Compound & Case & Functional & Remark & Ru 3d5/2 core-level binding energy relative to E$_{F}$ (calibrated against one experimental peak) [eV] & ΔBE(Ru 3d5/2) vs. the substrate peak [eV] \\
\hline
Ru(0001)-(2×2) with 0.25 ML of O in hcp sites & surface Ru atom (bonded to H, O and 9 Ru, and to Si of the adsorbate; 1.0 Å below the adsorbate-free surface's top heavy atom) beside intact adsorbed SiH2(NEt2)2, 0.57 nm⁻² coverage & PBEsol ΔSCF on r2SCAN+rVV10 geometries & its lab check passed, but had no case like this; partly dissociated, with a bond stretched by over 18%; at best metastable, as a reacted form is lower; a bond of the surface opens & 280.14 & 0.14 \\